compound & space group & case & theory & remark & result \\
\hline
monoclinic Zr$_{4}$PtZn & C2/m, #12 & (100) face, d$_{slab}$ = 21.7 Å & LDA & doubtful: it includes the strain energy of another functional's geometry & surface energy 2.5 J/m^2 \\
HfZr2N3 & Immm & (010) surface, 6.8 Å film & LDA & - & calculated electronic band gap 0.0 eV \\
monoclinic Ge$_{2}$Sb$_{2}$Se$_{2}$TeS$_{2}$ & Cm, #8 & - & LDA & doubtful: the cell and its end members may not have kept one structure & enthalpy of mixing ΔH$_{mix}$ from the Cm end members Ge$_{2}$Sb$_{2}$Se$_{2}$Te$_{3}$ and Ge$_{2}$Sb$_{2}$Se$_{2}$S$_{3}$ 18.74 meV per atom \\
tetragonal germanium oxide & I4$_{1}$/amd, #141 & (001) face, d$_{slab}$ = 6.8 Å & PET-OMat-S (machine-learned potential) & - & surface energy 1.7 J/m^2 \\
orthorhombic TiSiGe & F222, #22 & (110) face, d$_{slab}$ = 4.2 Å & GGA-PBEsol & - & nearest-neighbor distance averaged over all atoms 2.496 Å; separation of the film's two opposite outermost atomic planes 3.226 Å; shortest interatomic distance d$_{min}$ 2.490 Å \\
HfZrTiGeO8 & I-4 & - & GGA-PBE & - & heat of formation -2.9 eV atom⁻¹ \\
orthorhombic VTiO$_{4}$ & Cmmm, #65 & - & GGA-PBE & - & DOS within ~0.2 eV of E$_{F}$ 0.487 states/eV per atom; spin polarization near E$_{F}$ 99.64 %; largest atomic spin magnetic moment 0.953 μB \\
trigonal BaCa$_{2}$S$_{3}$ & P$\bar{3}$m1, #164 & (11$\bar{2}$0) face, d$_{slab}$ = 8.3 Å & HSE06@PBE & - & calculated lowest direct band-gap energy E$_{dir}$ 3.375 eV \\
ordered GeTe$_{0.75}$Se$_{0.25}$ & - & Sb incorporated on the Te sublattice (Sb$_\text{Te}$) (site 2 of 2) in a sheet, 8.33% Sb doping & GGA-PBE & - & largest atomic spin magnetic moment 0.077 μB \\
hexagonal ordered Ta$_{0.5}$Nb$_{0.5}$N & P$\bar{6}$m2, #187 & (11$\bar{2}$0) face, d$_{slab}$ = 5.8 Å & GGA-PBE & - & WF 4.2 eV \\
HfTiS2Se2 & Pm & sheet, 1 layer & LDA & doubtful: it includes the strain energy of another functional's geometry & heat of formation -1.4 eV atom⁻¹ \\
monoclinic Mg$_{3}$BeO$_{4}$ & Cm, #8 & - & GGA-PBE & doubtful & hole effective mass m$_{h}$* harmonically averaged over directions 1.211 m_e \\
2H-molybdenum(IV) telluride & P6$_{3}$/mmc, #194 & atomically thin sheet, layer count 1 & rev-vdW-DF2 & - & cleavage energy 0.4 J/m^2 \\
RbBF4 & Cmcm & Zn substituting for B, 1 in 6 & HSE & - & calculated largest energy gap near the Fermi level 6.469 eV; calculated HOMO-LUMO gap 2.455 eV; net μ$_{spin}$ per cell 1 μB; largest atomic spin magnetic moment 0.279 μB \\
monoclinic TaNbO$_{5}$ & P2/m, #10 & neutral Ta-site vacancy (V$_\text{Ta}$), supercell size: 28 atoms & GGA-PBEsol & doubtful & net μ$_{spin}$ per cell 2.999 μB; largest atomic spin magnetic moment 1.231 μB \\
monoclinic Ba$_{2}$SnPbS$_{4}$ & P2$_{1}$, #4 & - & r²SCAN & - & cell volume per atom 30 A^3/atom \\